LAK ΔSCF on r²SCAN geometries run on low-density amorphous InGaZnO4 (5.24 g/cm³), Zn atom (neighbours O at 1.99, 2.00 and 2.03 Å; H at 1.73 Å; nearest metal Zn at 2.73 Å; 1.73 Å from the defect) at an O vacancy holding one H (charge +1; as H on metal; the missing O was bonded to 1 In, 1 Ga and 1 Zn; nearest metals In at 2.1 Å, Zn at 2.4 Å, Ga at 3.3 Å, In at 3.5 Å and Zn at 3.7 Å) (remark: not checked against measurements; a learned potential made the glass; includes a lasting rearrangement of the glass; without the cell's charged background, about 0.2 eV higher per unit of positive charge) finished: core-level Zn 2p binding-energy shift (relative to its element's mean in the defect-free film) = 0.31 eV
transition-state theory on optB88-vdW//r²SCAN+rVV10 run on a-SiO2 with a surface OH coverage of 4.1 per nm², HfCl4 adsorbed on a full inhibitor layer of 1,3-diisopropylimidazol-2-ylidene (bound by IiPr + H* → C9H17N2*; 0.7 per nm²), A = 1.45 nm² per cell (remark: not checked against measurements; one patch of a glass that a learned potential made; the slab has a lower form; with estimated vibrations) finished: Arrhenius activation energy of molecular desorption (250 °C) = 2.37 eV, log10 of the rate constant of molecular desorption in s⁻¹ (150 °C) = -10.3, log10 of the rate constant of molecular desorption in s⁻¹ (250 °C) = -4.9, log10 of the rate constant of molecular desorption in s⁻¹ (350 °C) = -1.2
r²SCAN+rVV10 run on Si(100)-(2×1) passivated with one H per dimer atom (two per dimer) at an adsorbed HCl coverage of 1.7 per nm², surface area of 1.18 nm² per cell (remark: a rebuilt layer, which a real surface needn't reach) finished: mean Bader charge (added Cl bonded to 1 Si) = -0.77 e, mean Cl-Si bond length (added Cl bonded to 1 Si) = 2.077 Å
rev-vdW-DF2//r²SCAN+rVV10 run on bare Mo(110), reaction Hf(NMe2)4 → C8H23HfN4* + H* (by C-H scission; Hf(NMe2)4 = tetrakis(dimethylamido)hafnium) at a full inhibitor layer of trimethoxy(propyl)silane (bound by Si(nPr)(OMe)3 → SiC5H13O2* + CH2O* + ½ H2; 2.0 per nm²), 1.54 nm² cell (remark: not checked against measurements; the inhibitors move aside, over an unknown barrier) finished: transition-state energy (relative to the separated reactants) = 0.53 eV, activation barrier (from the adsorbed state) = 1.18 eV, shift of the transition-state energy by the inhibitor (inhibited less uninhibited surface, each at its best site) = 3.35 eV, reaction energy (from the separated reactants to the adsorbed products) = -0.48 eV
ωB97M-V/SMD//B3LYP-D4 run on aqueous Ge-O scission with HCl as the etching species (Ge(OH)3-OGe(OH)3 cluster for GeO2), 3 additional explicit water molecules, 1 M preassociated etchant, associative pathway (remark: this method missed its lab check) finished: electronic energy of the product complex relative to the separated reactants = -62.0 kJ/mol
rev-vdW-DF2 run on Cp/Ru(0001), in-plane cell area 1.59 nm² finished: work function (2.5 per nm²) = 3.75 eV, mean Bader charge per adsorbate (2.5 per nm²) = -0.45 e, work function (3.1 per nm²) = 3.62 eV, mean Bader charge per adsorbate (3.1 per nm²) = -0.48 e, work function (4.4 per nm²) = 4.04 eV, mean Bader charge per adsorbate (4.4 per nm²) = -0.42 e
CCSD(T)//ωB97X-D3(BJ) run on gas-phase dissociative electron attachment e⁻ + In(OMe)3 → In(OMe)2 + OCH3⁻ (remark: not checked against measurements) finished: thermochemical threshold energy at 0 K = 1.43 eV
r²SCAN+rVV10 run on trimethyl(pyrrolidino)silane adsorbed on amorphous Al2O3 with 7.2 OH per nm², non-dissociative adsorption, θ = 0.90 nm⁻² (remark: not checked against measurements; one small patch, and a learned potential made the glass; the surface is metastable, as it has a lower form; a bond of the surface opens) finished: adsorption energy (negative if bound) = -1.20 eV
harmonic transition-state theory on RPBE//rev-vdW-DF2 run on NH2(a) + O(a) → NH(a) + OH(a) step at the silicon-terminated (011) plane of IrSi (indexed with b < a < c) finished: log10 of the backward rate constant in s⁻¹ (300 °C, per site at unit coverages) = 12.1
optB88-vdW//rev-vdW-DF2 run on the reaction NH3* + Br* → NH2* + HBr* on Si-terminated hexagonal MoSi2(10-11) (remark: the same calculation in rev-vdW-DF2 missed its lab check; the surface itself rearranges) finished: activation barrier from the separately adsorbed reactants = 1.43 eV
a collision-limit estimate on r²SCAN-D4//PBE0-D3(BJ) run on gas-phase reaction AlMe3(NHMe2) → AlMe3 + HNMe2 (remark: not checked against measurements) finished: log10 of an upper bound on the high-pressure rate constant in s⁻¹ (200 °C) = 5.9, log10 of an upper bound on the high-pressure rate constant in s⁻¹ (300 °C) = 8.0, log10 of an upper bound on the high-pressure rate constant in s⁻¹ (400 °C) = 9.5
r2SCAN run on titanium nitride [Fm-3m, No. 225], vacancy-mediated migration of iron, occupying the N lattice site, associated with a missing N atom (remark: not checked against measurements; activation energies built on it missed their lab check) finished: migration barrier (in all three dimensions) = 2.50 eV, top of the highest hop in which the guest moves (above the lowest guest-vacancy pair) = 0.64 eV
HSE06 on r²SCAN geometries run on amorphous phase of In-Ga-Zn-O with 1:3:2 cation stoichiometry, Zn atom (bonded to 5 O; 3.43 Å from the defect) at interstitial H (charge -1; as H on metal; nearest metals Ga at 1.6 Å, Zn at 1.8 Å, Ga at 3.0 Å, Ga at 3.3 Å and Zn at 3.4 Å) (remark: such values missed their lab check; a learned potential made the glass; usually not the lowest form at this charge) finished: quadrupole coupling C_Q of ⁶⁷Zn = -14.0 MHz
LAK on r²SCAN geometries run on amorphous phase of In-Ga-Zn-O with 1:3:6 cation stoichiometry, Zn atom (neighbours O at 1.94, 1.95, 1.98 and 2.18 Å; nearest metal Ga at 2.78 Å; 2.96 Å from the defect) at interstitial H (charge 0; as H on metal; nearest metals Zn at 1.8 Å, Ga at 2.8 Å, Zn at 2.9 Å, Zn at 3.0 Å and Zn at 3.2 Å) (remark: a learned potential made the glass; the structure isn't a minimum in HSE06; this form is never the stable one in HSE06) finished: net s spin on the atom (in its PAW sphere) = -0.001 electrons, net p spin on the atom (in its PAW sphere) = -0.001 electrons, net d spin on the atom (in its PAW sphere) = 0.000 electrons
LAK + Boltzmann transport with a constant mean free path run on titanium monoboride [Pnma, No. 62], structure optimized with r2SCAN, axes chosen so that a > c > b (remark: the same calculation in r2SCAN missed its lab check; so anisotropic that a polycrystal's value can lie far from the mean) finished: apparent carrier density from the size of the mean Hall coefficient at 295 K = 7.62 ×10²² cm⁻³, Hall mobility at 295 K per nm of mean free path = 0.777 cm²/(V s)
r2SCAN run on amorphous In-Zn oxide (In:Zn = 1:1), O atom (bonded to 3 In and 1 Zn; 1.57 Å from the defect) at interstitial H (charge +1; as a hydroxyl; nearest metals Zn at 2.4 Å, Zn at 2.6 Å, In at 2.6 Å, In at 2.8 Å and In at 3.0 Å) (remark: not checked against measurements; a learned potential made the glass; without the cell's charged background, about 0.2 eV higher per unit of positive charge; with the core hole its sign may differ) finished: initial-state O 1s binding-energy shift (relative to its element's mean in the defect-free film) = -0.04 eV, initial-state O 1s binding-energy shift (relative to the same atom without the defect) = 0.47 eV